1. GdCo5 [P6/mmm], -4.5% uniaxial strain along [0001]: SevenNet-0 (machine-learned potential) E_strained − E_unstrained 14.09 meV per atom, axial stress under uniaxial loading (tensile positive) -7.021 GPa
2. intermetallic MnIrGa2 [P4/mmm, No. 123], uniaxial strain ∥ [100]: -1%: PET-OMat-S (machine-learned potential) E_strained − E_unstrained 0.718 meV per atom, axial stress under uniaxial loading (tensile positive) -1.694 GPa
3. weberite-type O7TaY3 [C222_1, No. 20], strained +3.38% in shear between [010] and [001]: PET-MAD-S 1.6 (machine-learned potential) E_strained − E_unstrained 4.711 meV per atom, shearing stress (τ) 3.373 GPa
4. Pd2GeSi [P21], -1.6% biaxial strain in the (001) plane: PET-OMAD-S (machine-learned potential) (remark: doubtful: it relaxed to a cell whose proportions differ from the given one's by over 8%) E_strained − E_unstrained 3.297 meV per atom, ⟨σ∥⟩ (tension positive) -1.942 GPa
5. CuPt-ordered In0.5Ga0.5P [R3m, No. 160], (0001) biaxial strain, ε = -2%: LDA E_strained − E_unstrained 9.157 meV per atom, ⟨σ∥⟩ (tension positive) -3.444 GPa
6. ordered Sn0.5Ge2.5N4 [F-43m, No. 216], uniaxial strain ∥ [001]: +0.8%: PBE E_strained − E_unstrained 0.395 meV per atom, axial stress under uniaxial loading (tensile positive) 1.692 GPa
7. Ti3MoAl8 [Amm2], -1.5% uniaxial strain along [100]: EAM (force field) E_strained − E_unstrained 0.406 meV per atom, axial stress under uniaxial loading (tensile positive) -0.529 GPa
8. wurtzite AsGa, (0001) biaxial strain, ε = +3%: MACE-MPA-0 (machine-learned potential) E_strained − E_unstrained 17.65 meV per atom, ⟨σ∥⟩ (tension positive) 3.707 GPa
9. In2GaAlN4 (indium gallium aluminum nitride) [P3m1, No. 156], under uniaxial strain of +2.4% in the [0001] direction, other dimensions fixed: PBEsol E_strained − E_unstrained 7.089 meV per atom, axial stress under uniaxial loading (tensile positive) 7.316 GPa
10. In3GaSe3S [P3m1], +2.4% biaxial strain in the (0001) plane: PET-OMat-S+D3(BJ) (machine-learned potential) E_strained − E_unstrained 7.979 meV per atom, ⟨σ∥⟩ (tension positive) 1.838 GPa
11. spinel Al2MgS4, +1% (001) biaxial strain, out-of-plane dimension fixed: PBEsol E_strained − E_unstrained 1.885 meV per atom, ⟨σ∥⟩ (tension positive) 1.741 GPa
12. PbPdCo2O4 (lead palladium cobalt oxide) [P2/m, No. 10], under uniaxial strain of +1.5% in the [010] direction, other dimensions fixed: PBEsol E_strained − E_unstrained 2.358 meV per atom, axial stress under uniaxial loading (tensile positive) 4.643 GPa
13. Mo4Re [C2/m], -1% biaxial strain in the (001) plane: PBEsol (remark: doubtful) E_strained − E_unstrained 4.583 meV per atom
14. AsCr4LiO8 [I-4m2, No. 119], (001) biaxial strain, ε = +0.5%: PET-OMat-S (machine-learned potential) (remark: doubtful) E_strained − E_unstrained 0.393 meV per atom, ⟨σ∥⟩ (tension positive) 1.075 GPa
15. CSi6Sn [P-42m, No. 111], uniaxial strain ∥ [001]: +2.25%: GFN1-xTB (tight binding) E_strained − E_unstrained 2.422 meV per atom, axial stress under uniaxial loading (tensile positive) 1.766 GPa
16. PbSSnTe [R3m, No. 160], (11-20) biaxial strain, ε = +2.4%: PET-OMat-S (machine-learned potential) E_strained − E_unstrained 5.237 meV per atom, ⟨σ∥⟩ (tension positive) 1.125 GPa